Computed values

orthorhombic InNiMg(0 1 0) (#62), 4.3 Å thick film by HSE03 (remark: doubtful: it includes the strain energy of another functional's geometry) -> surface energy 0.88 J/m2
MnAl5 (P-62m), (10-10) surface, 8.1 Å film by PET-OMat-S (machine-learned potential) -> surface energy 1.19 J/m2
trigonal CdAgNaSe2(11-20) (#156), 6.5 Å thick film by rMS-RPBEl (remark: doubtful: it includes the strain energy of another functional's geometry) -> surface energy 0.23 J/m2
tetragonal ZnCd2SeTe2(1 0 0) (#119), 8.8 Å thick film by rVV10 (remark: doubtful: it includes the strain energy of another functional's geometry) -> surface energy 0.39 J/m2